First-principles data

| formula | space group | case | method | result |
|---|---|---|---|---|
| tetragonal Ba5Bi2OSe | P4/mmm | - | MACE-MPA-0 (machine-learned potential) | Voigt–Reuss–Hill shear modulus 17.32 GPa; Young's modulus E in the Hill approximation 43.50 GPa; elastic constant C11 56.45 GPa; elastic constant C12 17.73 GPa; elastic constant C13 16.02 GPa; elastic constant C33 55.16 GPa |
| triclinic SrCaCd4Al4N8 | P1 | - | SevenNet-0 (machine-learned potential) | Voigt–Reuss–Hill shear modulus 45.77 GPa; Young's modulus E in the Hill approximation 119.6 GPa; Poisson's ratio from the Hill-averaged bulk and shear moduli 0.307; polycrystalline longitudinal sound velocity 5.584 km/s; polycrystalline shear wave velocity 2.948 km/s; θD^el 407.4 K |
| hexagonal CeFe3B2 (cerium iron boride) | P6/mmm | - | PET-OMat-S (machine-learned potential) | Voigt–Reuss–Hill shear modulus 100.5 GPa; Young's modulus E in the Hill approximation 257.8 GPa; elastic constant C11 328.1 GPa; elastic constant C12 141.0 GPa; elastic constant C13 127.2 GPa; elastic constant C33 337.1 GPa |
| rhombohedral BaCdPCl | R3m | on the lattice of BaSrPCl | PET-MAD-S 1.6 (machine-learned potential) | Voigt–Reuss–Hill shear modulus 7.89 GPa; Young's modulus E in the Hill approximation 19.71 GPa; elastic constant C11 58.17 GPa; elastic constant C12 7.34 GPa; elastic constant C13 1.76 GPa; elastic constant C33 11.99 GPa |
| Mg2Cd6S5Se3 | P3m1 | - | PET-OMat-S (machine-learned potential) | Voigt–Reuss–Hill shear modulus 17.10 GPa; Young's modulus E in the Hill approximation 46.02 GPa; elastic constant C11 74.09 GPa; elastic constant C12 41.74 GPa; elastic constant C13 33.46 GPa; elastic constant C33 82.50 GPa |
| trigonal Cd2Hg2SeTe3 | P3m1 | - | DFT (r2SCAN) | Voigt–Reuss–Hill shear modulus 12.98 GPa; Young's modulus E in the Hill approximation 35.29 GPa; elastic constant C11 59.53 GPa; elastic constant C12 35.97 GPa; elastic constant C13 28.30 GPa; elastic constant C33 72.06 GPa |
| tetragonal ordered AlAs0.8Sb0.2 | I-4 | - | DFT-PBEsol | Voigt–Reuss–Hill shear modulus 36.79 GPa; Young's modulus E in the Hill approximation 93.51 GPa; elastic constant C11 109.5 GPa; elastic constant C12 43.12 GPa; elastic constant C13 51.30 GPa |
| orthorhombic SrCaHf2O6 (strontium calcium hafnium oxide) | Pmn21 | - | SevenNet-0 (machine-learned potential) | Voigt–Reuss–Hill shear modulus 87.57 GPa; Young's modulus E in the Hill approximation 221.5 GPa; Poisson's ratio from the Hill-averaged bulk and shear moduli 0.265; polycrystalline longitudinal sound velocity 6.171 km/s; polycrystalline shear wave velocity 3.491 km/s; θD^el 486.4 K |